reaction Al(iPr-amd)I2* → Al(iPr-amd)I* + I* on Al/Cu-terminated η2-CuAl(001) (axes b < c < a), iPr-amd: N,N'-diisopropylacetamidinate by optB88-vdW//rev-vdW-DF2 (remark: the same calculation in rev-vdW-DF2 missed its lab check; no saddle, as the path falls straight to the products) => Ea along the proposed path (from the adsorbed reactant) 0.03 eV, apparent activation energy along the proposed path, relative to the reactant in the gas phase -2.13 eV
the reaction RuCl2(CO)3* → RuCl(CO)3* + Cl* on Al-terminated RuAl(100) precovered with 1.9 CH3CH(CH2)CH3 per nm², 1.07 nm² cell by r2SCAN+rVV10//rev-vdW-DF2 (remark: the same calculation in rev-vdW-DF2 missed its lab check on clean surfaces' barriers; it may split as it lands; no saddle was found on the path) => Ea along the proposed path (from the adsorbed reactant) 0.14 eV